First-principles data

## Cl-terminated Si(111) (one Cl per top-layer Si atom), C atom (in C4H10AlO; bonded to 3 H and C; one of 2 alike) of reacted AlMe2(OiPr) (split into C4H10AlClO (with Cl from the slab, with no bond to the surface) and CH3 (on Si)), adsorbate coverage of 0.87 per nm²
r²SCAN+rVV10 results
remark: other products may be lower
carbon–hydrogen bond length: 1.09 Å
C-C bond distance: 1.52 Å
height above the topmost non-hydrogen atom of the adsorbate-free surface: 3.6 Å

## hydroxylated m-ZrO2(-111) slab with 4.5 bridge-bonded OH per nm² of surface, surface Zr atom (bonded to 6 O, and to N of the adsorbate; 1.6 Å below the adsorbate-free surface's top heavy atom) beside intact adsorbed SiH2(NHtBu)2, adsorbate coverage of 0.75 per nm²
r²SCAN ΔSCF on r²SCAN+rVV10 geometries results
remark: its lab check passed, but had no case like this; a bond of the surface opens; less sure for a transition metal in a compound
ΔBE(Zr 3d5/2) vs. the substrate peak: -0.19 eV
initial-state component of the Zr 3d5/2 binding energy shift with respect to the substrate line: -0.23 eV
final-state term of ΔEB(Zr 3d5/2) relative to the substrate peak: 0.04 eV

## fluorinated rutile SnO2(110), with 9.3 F per nm², reaction Sn* + F* + H(Me2amd)(g) → Sn(Me2amd)* + HF(g) (Me2amd = N,N'-dimethylacetamidinate) at a top Sn atom (originally bonded to 5 O and 1 F), 1.29 nm² cell
RPBE//r²SCAN+rVV10 results
remark: not checked against measurements; sensitive to the slab's thickness
ΔE_uptake of the ligand: 1.05 eV

## bare α-Al2O3 (0001) substrate, C atom (bonded to 3 H and O; one of 4 alike) of intact adsorbed Ti(OMe)4, adsorbate coverage of 0.73 per nm²
HSE06 ΔSCF on r²SCAN+rVV10 geometries results
remark: not checked against measurements
core-level C 1s binding-energy shift (relative to C bonded to 3 H and O in gaseous Ti(OMe)4): -0.22 eV

## Al3 Y1 [P63/mmc], N interstitial paired with a missing Y atom, in a hole beside the vacant site
RPBE results
remark: not checked against measurements
formation energy relative to that of another arrangement of the same pair: -0.20 eV
formation energy relative to the most stable N site in the extreme Al-rich limit, where a native defect has zero formation energy: 0.30 eV
formation energy relative to the most stable N site in the extreme Y-rich limit, where a native defect has zero formation energy: 3.37 eV
formation energy relative to the most stable N site, at the midpoint of the chemical potential range: 1.84 eV

## Co diffusion along the Σ11 (332)[1-10] symmetric tilt grain boundary in fcc Cu
r²SCAN results
remark: this method missed its lab check
migration barrier of the Co_Cu–V_Cu complex in the [1-10] direction: 0.76 eV
migration barrier of the Co_Cu–V_Cu complex in the [11-3] direction: 0.99 eV
Em of the Co interstitial/interstitialcy along [1-10]: 0.60 eV
Em of the Co interstitial/interstitialcy along [11-3]: 1.41 eV

## Co_4/TiO2(110) (rutile, clean surface), minimum-energy configuration found, non-reacted with the surface
r²SCAN+rVV10 results
remark: this method missed its lab check; an atom lies within the surface; includes the cost of raising sunken adatoms to the surface; depends on the slab's thickness
energy released per atom when isolated adatoms aggregate into the cluster (positive if exothermic): -0.12 eV

## gallium(III) phosphide, S at the P position paired with a missing Ga atom, charge -1, spin 1/2, about Cs symmetry, nucleus: P with 4 Ga at 2.36 to 2.41 Å, 3.98 Å from the atom with the most spin, mean of 2 alike
HSE06 results
remark: the isotropic part lacks core polarization
³¹P A-tensor principal component of least magnitude: 18.5 MHz
intermediate-magnitude principal value of the ³¹P hyperfine tensor: 19.4 MHz
largest-magnitude eigenvalue of A(³¹P): 63.6 MHz

## Gd-doped polar orthorhombic HfO2 (Pca2₁) with Gd on 6.25% of cation sites and charge-compensating vacancies on 1.56% of O sites, Hf30Gd2O63 SQS (one configuration), (001) film strained biaxially by 0%, collective polarization reversal, o-t-o path
r²SCAN+rVV10 results
mean anion–cation relative displacement: 0.536 Å
average effective charge carried by an anion during switching: -1.95 e

## reaction Hf(cyclo[CCHCHCHCH])(CH3)2(Cp)* → Hf(CH3)2(Cp)* + cyclo[CCHCHCHCH]* on Si-terminated HfSi(210) (axes b < c < a)
optB88-vdW//rev-vdW-DF2 results
remark: the same calculation in rev-vdW-DF2 missed its lab check; an adsorbate's ring lies on the surface, and has nearly left its metal
forward activation barrier from the adsorbed reactant: 0.91 eV

## GaAlAs2 (P-4m2) with Be on 12.5% of the Ga sites (1.4×10²¹ cm⁻³), ordered alloy, periodic array of neutral dopants, at the undoped r2SCAN lattice, no spin-orbit coupling
HSE06 on r²SCAN geometries results
remark: not checked against measurements
number of valence-band holes per acceptor: 1
calculated undoped host band gap: 1.824 eV

## reconstructed amorphous SiO2 with free OH, plus 2.8 HCl per nm², recoil ejection of HCl from the surface, 1.45 nm² cell at 0 K, HCl (no covalent bonds to the surface, Cl 1.35 Å under the highest atom) kicked as a whole along the outward normal
PBEsol on r²SCAN geometries results
remark: not checked against measurements; a learned potential made the glass
energy cost of removing a neutral HCl group with both fragment and surface held rigid: 0.76 eV

## unpassivated germanium (100) in the p(2×2) tilted-dimer structure, Si atom (bonded to O and 3 C) of intact adsorbed SiMe3(OMe), adsorbate coverage of 0.78 per nm²
r²SCAN ΔSCF on r²SCAN+rVV10 geometries results
remark: its lab check passed, but had no case like this
Si 2p3/2 binding energy (referenced to the vacuum level of the adsorbate-free surface, calibrated to one measured line): 106.53 eV

## layered hexagonal GaN alloyed with Zn and Ge (4.17% and 4.17% of the cation sublattice, respectively), flat layers imposed, fully relaxed, single Ga44Zn2Ge2N48 SQS
r²SCAN+rVV10 results
remark: not checked against measurements
cell parameter a: 3.301 Å
c lattice parameter: 4.709 Å

## clean TaC(100) with adsorbed MoO2Cl2, intact molecule, surface coverage 0.78 nm^-2
r²SCAN+rVV10 results
slab deformation energy: 1.75 eV
ΔE_def of the adsorbate: 5.48 eV
interaction energy of the deformed adsorbate and surface: -12.75 eV
non-local van der Waals contribution to the adsorption energy: -0.62 eV
change in vibrational zero-point energy (ZPE) due to adsorption: 0.02 eV
highest harmonic wavenumber of the adsorbate: 670 1/cm

## the gas-phase protolysis Zr(CH3O)Cl3 + CH3OH → Zr(CH3O)2Cl2 + HCl
ωB97M-V//ωB97X-D3(BJ) results
remark: this method missed its lab check on transition metals' reaction enthalpies
enthalpy of reaction at 298 K: 7.0 kJ mol⁻¹
molar Gibbs energy change on reaction at 100 °C and a pressure of 1 bar: 10.9 kJ mol⁻¹
molar Gibbs energy change on reaction at 200 °C and a pressure of 1 bar: 12.6 kJ mol⁻¹
molar Gibbs energy change on reaction at 300 °C and a pressure of 1 bar: 14.3 kJ mol⁻¹
molar Gibbs energy change on reaction at 400 °C and a pressure of 1 bar: 16.0 kJ mol⁻¹

## gaseous YCl3(py), name: trichloro(pyridine)yttrium
ωB97X-D3(BJ) results
zero-point energy: 2.581 eV

## SiBr2Cl2* → SiBr2Cl* + Cl* on Si-terminated ZrSi2(021) (c < a < b)
optB88-vdW//rev-vdW-DF2 results
remark: the same calculation in rev-vdW-DF2 missed its lab check; DFT didn't follow the whole path
forward activation barrier from the adsorbed reactant: 0.22 eV
transition-state energy relative to the gas-phase reactant: -0.34 eV

## a free-standing (001) film of 6 cation layers cut from polar orthorhombic (Pca21) Hf0.5Zr0.5O2, polar axis c, Hf and Zr in alternate planes, with 1 × (F⁻ added on the positive face and H⁺ added on the negative face) per 26 Å² cell
PBEsol on r²SCAN+rVV10 geometries results
remark: not checked against measurements; rough, as the bare film leaves this phase
total-energy change per pair of compensating surface charges, relative to the bare film, with HF consumed (negative if favored): -0.944 eV

## PH3 on the bare niobium (110) surface, intact molecule, surface coverage 0.81 nm^-2
r²SCAN+rVV10 results
remark: partly dissociated, with a bond stretched by over 18%; at best metastable, as a reacted form is lower in r2SCAN+rVV10
min. d(P–Nb), adsorbate P to surface Nb: 2.49 Å
min. d(H–Nb), adsorbate H to surface Nb: 1.91 Å
largest change in d(P–H) from the free to the adsorbed molecule: 0.257 Å

## zinc-blende BP [F-43m], interstitial As, charge +1, no free-carrier scattering, 1e20 defects/cm³, 300 K, relaxation-time approximation
r²SCAN + T-matrix and Boltzmann transport results
remark: this method missed its lab check on dopants that give free carriers
upper cutoff frequency for 50% of the cumulative phonon thermal conductivity: 5.3 THz
MFP below which phonons contribute 50% of the lattice thermal conductivity: 72 nm

## amorphous phase of In-Ga-Zn-O with 2:1:3 cation stoichiometry, Zn atom (neighbours O at 1.90, 1.92 and 1.97 Å; H at 1.76 Å; nearest metal Zn at 2.87 Å; 1.76 Å from the defect) at an O vacancy holding one H (charge +1; as H on metal; the missing O was bonded to 2 In and 2 Zn; nearest metals Zn at 1.8 Å, In at 2.0 Å, In at 2.5 Å, Zn at 2.7 Å and In at 3.5 Å)
r²SCAN results
remark: such values missed their lab check; a learned potential made the glass
⁶⁷Zn C_Q: -25.8 MHz
EFG asymmetry parameter η: 0.79

## amorphous InGaO_x (In/Ga = 1/5), O atom (bonded to 1 In and 2 Ga at 1.82 to 2.13 Å), no defects, quench #6
r²SCAN with semicore states results
remark: such values missed their lab check; a learned potential made the glass
¹⁷O quadrupolar coupling constant C_Q: 5.52 MHz

## SnSSe (Se-Sn-S from the bottom) on ZrSe2 bilayer with the top layer displaced halfway from the AbC AcB toward the AbC BaC stacking, site order bottom to top, uppercase = anion, coherently strained layers
HSE06-D3(BJ) on r²SCAN+rVV10 geometries results
remark: not checked against measurements
ΔV (top vacuum − bottom vacuum): -296.4 mV